CHOH* dissociation into CH* and OH* on the N/Ti-terminated TiN(100) surface by harmonic transition-state theory on optB88-vdW//rev-vdW-DF2 (remark: the same calculation in rev-vdW-DF2 missed its lab check on barriers) -> log10 of the forward rate constant in s⁻¹ at 200 °C 10.9, log10 of the forward rate constant in s⁻¹ at 300 °C 11.3, log10 of the forward rate constant in s⁻¹ at 400 °C 11.6, log10 of the reverse reaction rate per site in s⁻¹ at unit coverages and 300 °C 3.1
an isolated pair of neutral Al and Bi atoms, lowest electronic state found, spin-unrestricted by scalar-relativistic LDA (remark: unlike r2SCAN's) -> net number of unpaired spins at a separation of 0.25 Å 0.00, net number of unpaired spins at a separation of 0.3 Å 0.00, net number of unpaired spins at a separation of 0.4 Å 0.00, net number of unpaired spins at a separation of 0.5 Å 0.00, net number of unpaired spins at a separation of 2.2 Å 0.00
unsupported 5-cation-layer HfO2 (101) slab cleaved from the centrosymmetric orthorhombic Pbcn phase, indexed on a 4.9 × 5.7 × 5.2 Å cell, bare by HSE06 on r2SCAN+rVV10 geometries (remark: not checked against measurements; the k-mesh can miss a band edge) -> average bulk-based EA of the two surfaces 0.94 eV
an isolated pair of neutral Sc and W atoms, lowest electronic state found, relative to the separate atoms by scalar-relativistic MP2 (remark: not checked against measurements; lacks spin-orbit coupling, which matters here; less sure, as one determinant describes the pair poorly) -> interatomic potential energy U(r) at r = 1.8 Å -0.849 eV, interatomic potential energy U(r) at r = 2 Å -1.810 eV
amorphous SiO2 film surface with an areal OH density of 4.1/nm², RuO4 adsorbed on a full inhibitor layer of butylphosphonic acid (bound by BuPO3H2 + OH* → PC4H10O3* + H2O; 3.4 per nm²), less one molecule per cell,, 1.45 nm² cell by r2SCAN+rVV10 (remark: one patch of a glass that a learned potential made; the slab has a lower form) -> minimum Ru(molecule)–O(surface) distance 3.29 Å, Ru height of the precursor above the pristine layer's top heavy atom -4.6 Å, q_Bader of the adsorbed molecule -0.05 e
oxygen vacancy near the a-Al2O3/a-SiO2 interface, 0.5 Å into the amorphous SiO2 from interface 1, at a site bonded to 1 Al + 1 Si by TASK (remark: one site in one model; shallow levels aren't counted) -> most stable defect charge state with the Fermi energy at the amorphous Al2O3 valence-band edge 2 e, charge state of lowest formation energy at the conduction band minimum of amorphous Al2O3 0.00 e
wurtzite AlN with La on 4.17% of the cation sites, stress-free, one quasi-random Al46La2N48 cell, single domain by r2SCAN+rVV10 (remark: this method missed its lab check) -> d33 5.7 pm/V, d31 -2.4 pm/V, d15 -3.9 pm/V, d33,f of a substrate-clamped film along the c axis 4.33 pm/V
shorted BaTiO3-based FeCAP (P4mm phase, (001) orientation) with Pd(001) electrodes, 17 cation planes thick, ending in BaO, fcc Pd strained to fit the film, abrupt single-domain model by r2SCAN+rVV10 (remark: not checked against measurements) -> P_z(E = 0) of the mid-film structure 31.5 μC cm⁻², electric displacement at the centre of the film 31.0 μC cm⁻², mid-film strain along the film normal, referenced to bulk with identical in-plane lattice constants -0.2 %, mean bulk cation–anion polar displacement along the out-of-plane direction 0.14 Å
gas-phase dissociative electron attachment e⁻ + Mo(NtBu)(OH) → Mo(NtBu) + OH⁻ by PBE0-D3(BJ)//ωB97X-D3(BJ) (remark: not checked against measurements; a ground state's spin is unsure) -> thermochemical threshold E_th(0 K) 3.63 eV
t-Hf0.5Zr0.5O2:Sc (P42/nmc) with 6.25% Sc on the cation sublattice and 1.56% charge-compensating V_O on the O sublattice, clamped to the polar phase's (111) plane at +1% biaxial strain, in its own lowest orientation, one quasi-random Hf15Zr15Sc2O63 cell by r2SCAN+rVV10 (remark: the tetragonal cell is distorted, and is tetragonal only on average) -> effective coordination number of O 3.3, d_mean(O), bond length 2.139 Å
clean Ru(0001), Si atom (bonded to 3 Ru of the surface) of reacted SiI4 (split into Si (on Ru) and 4 × I (on Ru)), coverage 0.99 per nm² by RPBE ΔSCF on r2SCAN+rVV10 geometries (remark: its lab check passed, but had no case like this; other products may be lower) -> Fermi-referenced Si 2p3/2 XPS binding energy calibrated to a single measured peak 98.58 eV
isolated neutral Ne–Hf diatomic system, lowest electronic state found, relative to the separate atoms by scalar-relativistic PBE0 (remark: not checked against measurements; lacks spin-orbit coupling, which matters here) -> interatomic potential energy U(r) at r = 2.4 Å 0.455 eV, interatomic potential energy U(r) at r = 2.6 Å 0.290 eV, interatomic potential energy U(r) at r = 2.8 Å 0.179 eV, interatomic potential energy U(r) at r = 3 Å 0.106 eV, interatomic potential energy U(r) at r = 3.25 Å 0.051 eV
amorphous InGaZnO_x (In/Ga/Zn molar ratio 4/1/1), mean spectrum of 8 random O atoms, defect-free, quenched sample 4, 1 eV broadening, energy scale calibrated to ZnO's measured peak by r2SCAN with a full core hole (remark: not checked against measurements; a learned potential made the glass) -> O K-edge absorption intensity at the top of peak 1 of 2 (as a cross section) 0.94 Mb, O K-edge XAS intensity at the top of peak 2 of 2 (as a cross section) 0.86 Mb
bare β-Si3N4(0001), reaction Si2Cl6 → SiCl3* + SiCl3* (dissociative adsorption; SiCl3 = trichlorosilyl), 1.50 nm² cell by transition-state theory on r2SCAN+rVV10 (remark: this method missed its lab check on barriers) -> base-10 log of the elementary-step rate constant, in s⁻¹, from the adsorbed initial state at 100 °C -10.8, base-10 log of the elementary-step rate constant, in s⁻¹, from the adsorbed initial state at 200 °C -5.7, base-10 log of the elementary-step rate constant, in s⁻¹, from the adsorbed initial state at 300 °C -2.4, base-10 log of the elementary-step rate constant, in s⁻¹, from the adsorbed initial state at 400 °C 0.0
B1 AgF, r2SCAN structure by r2SCAN meta-GGA (remark: its Fermi surface is small, so slight doping could change this greatly; it has a gap, or nearly one, in some functional, so may be no metal; the lattice has imaginary phonons at 295 K in one or more functionals) -> Sharvin conductance per unit area through the (001) plane 0.0137 ×10¹⁵ S/m², Sharvin conductance per unit area through the (110) plane 0.0147 ×10¹⁵ S/m², Sharvin conductance per unit area through the (111) plane 0.0148 ×10¹⁵ S/m²
anatase TiO2 with 4 Ga for Ti and 4 Ta for Ti in 8 formula units, lowest arrangement found, stress-free, space group P2/c by GGA-PBEsol (remark: not checked against measurements) -> ω_min of the optical phonons at Γ (24-atom cell, nonanalytic term excluded) 49 1/cm, maximum zone-center optical frequency ω_max for the 24-atom cell excluding LO-TO splitting 852 1/cm